Computed values

HSE06 on r2SCAN geometries predicts that an In atom (neighbours O at 2.10, 2.13, 2.16, 2.25 and 2.39 Å; nearest metal Zn at 3.19 Å; 3.67 Å from the defect) at an O vacancy (charge +1; the missing O was bonded to 1 In, 1 Ga and 2 Zn; nearest metals Ga at 2.0 Å, In at 2.1 Å, Zn at 2.7 Å, Zn at 2.8 Å and In at 3.3 Å) in reduced-density amorphous InGaZnO4 (ρ = 4.75 g cm⁻³) (remark: a learned potential made the glass; this form is never the stable one in HSE06) has a net s spin on the atom (in its PAW sphere) of 0.028 electrons, a net p spin on the atom (in its PAW sphere) of 0.020 electrons and a net d spin on the atom (in its PAW sphere) of 0.009 electrons. HSE06 on r2SCAN geometries gives an H atom (neighbours Zn at 1.71 Å (which has 3 O), Ga at 1.84 Å (3 O); nearest O at 2.47 and 2.51 Å) at an O vacancy with one H 3.0 Å away (charge 0; as H on metal; the missing O was bonded to 2 Ga and 2 Zn; the metals nearest to the vacant site are Ga at 1.9 Å, Zn at 2.1 Å, Ga at 2.1 Å, Zn at 3.2 Å and Ga at 3.2 Å) in a-Ga-Zn-O (cation ratio Ga:Zn = 2:1) (remark: a learned potential made the glass; this form is never the stable one in HSE06) a net s spin on the atom (in its PAW sphere) of 0.021 electrons.